First-principles data

[r2SCAN] TaMoWAl (I4/mmm, tetragonal): V/N = 16.2 Å^3/atom
[rVV10] SrAg2S2 (I41/amd, tetragonal), neutral Sr-site vacancy (V_{Sr}), 30-atom host supercell, chemical potentials taken from the elemental phases (remark: doubtful: it includes the strain energy of another functional's geometry): energy of formation = 6.63 eV
[HSE06] Na3LiTi4Ir4Sn4 (P-43m, cubic): crystallographic density Dx = 9.663 g/cm3, mean nearest-neighbor separation = 2.744 Å, lattice constant a = 6.380 Å, Li–neighbour distance averaged over the 8 closest atoms = 2.729 Å, Na–neighbour distance averaged over the 8 closest atoms = 2.774 Å
[r2SCAN] Hf8Co4Sn3Sb (Cm, monoclinic): Sn–neighbour distance averaged over the 9 closest atoms = 2.915 Å, Sb–neighbour distance averaged over the 9 closest atoms = 2.915 Å